Calculations on the Sr 3d XPS peak of In7SrK2 [No. 63] (reference: strontium, in space group 225) with r2SCAN meta-GGA yield a binding energy with respect to EF of 133.73 eV, a core-electron binding energy shift (ΔCEBE) of -0.47 eV, an initial-state component of the XPS chemical shift of -0.53 eV and a BE shift due to core-hole screening of 0.06 eV.

With PBEsol + SOC, we obtain for PtYAs [No. 194] a resistivity temperature coefficient α at 300 K of 0.35 % per K, a 77 K resistivity of 11 μΩ-cm, a ρ_wire (8 nm, 300 K, best of three axes) of 55 μΩ-cm, a current-weighted MFP at 300 K of 7.4 nm, a Drude scattering time τ at 300 K of 11 fs and an electronic thermal conductivity κe at 300 K estimated using the Wiedemann-Franz law of 14 W/m-K.

Calculations on ordered Ba2CrW0.5Mo0.5O6 [No. 166] with r2SCAN+U yield a net magnetic moment μ of 0.00 μB per atom.

With r2SCAN and r2SCAN+rVV10, we obtain for barium thiosilicate [No. 62] a maximum polar LO phonon wavenumber of 577 cm-1.